Simulation summary

At the r²SCAN+rVV10 level, monoclinic PbMg₅S₂Se₄ (Cm) shows a mean electron mass of 0.72 electron masses.
At the DFT-r2SCAN level, monoclinic ordered Sc₀.₆Ga₀.₄N (C2/m) shows a mean electron mass of 0.50 electron masses.